Calculated properties

* Ba2AuP (space group R3m), (11-20) surface, 6.8 Å film: BEEF-vdW ionisation energy 3.28 eV
* magnesium gold fluoride MgAuF<sub>5</sub> (space group P-1), neutral F monovacancy (V<sub>F</sub>) (site 1 of 3), supercell of 28 atoms: DFT-PBEsol total magnetization of the cell 1 Bohr magnetons, largest local spin magnetic moment μ<sub>spin</sub> 0.507 Bohr magnetons
* magnesium yttrium manganese boride MgY<sub>2</sub>MnB (space group P4/mmm): SCAN+rVV10 net spin moment 0.45 μB/atom
* Mg-Y-Sc compound Mg<sub>2</sub>Y<sub>3</sub>Sc (space group P4/mmm), (101)-oriented surface, slab thickness = 13.9 Å: DFT-PBEsol (remark: doubtful: the cells may differ in a second way, such as a distortion that only some of them made, so their differences needn't come from the stated change) γ<sub>surf</sub> 1.07 J m⁻²